Sr2GaAl2 [C2/m] by DFT-r2SCAN -> mean Bader basin volume V_Bader of Sr 22.4 Å³, mean Bader basin volume V_Bader of Ga 38.1 Å³, mean Bader basin volume V_Bader of Al 31.4 Å³
monoclinic Ag2 Cl6 K2 Sr1 [C2/m, no. 12] by r2SCAN+rVV10 shifted to the HSE06 gap -> energy at which direct absorption first reaches 1 per micrometre 4.73 eV, calculated onset–gap separation (E_onset − E_gap) 0.31 eV, energy at which direct absorption first reaches 10 per micrometre 5.60 eV, α_direct at λ = 589 nm 0.00 per μm, ideal solar cell efficiency for a 0.5 μm thick absorber with direct absorption only 0.0 %
triclinic Au1 Ga1 Te2 [P1, no. 1] by DFT-HSE06 -> calculated direct band gap 1.52 eV, bandgap calculated with spin–orbit coupling (SOC) 0.88 eV, calculated direct band gap with SOC 1.37 eV
orthorhombic Ga3 Nb2 [Fdd2, no. 43] by DFT-r2SCAN -> L* value 75, CIE a* 1, b* value 2, C* (CIELAB color) 2
hexagonal Ba2 Si7 Sr3 [P6̄2m, no. 189] by DFT-r2SCAN -> calculated electronic band gap 0.00 eV
rhombohedral I6 Rb2 Tl1 V1 [R3̄, no. 148] by r2SCAN+U+rVV10 -> principal EFG component V_zz at the V site 6.96 ×10²¹ V/m², V-site field-gradient asymmetry parameter 0.01, V quadrupolar coupling constant C_Q (absolute value) 8.75 MHz, highest pure quadrupole resonance frequency of vanadium 1.88 MHz, principal EFG component V_zz at the I site 33.0 ×10²¹ V/m², I-site field-gradient asymmetry parameter 0.18
tetragonal Ca1 La2 Rh4 Sn3 [P4̄m2, no. 115] by DFT-r2SCAN -> ρ_calc 8.07 g/cm³
Sc6Al2CO [Fm-3m] by DFT-r2SCAN -> calculated electronic band gap 0.00 eV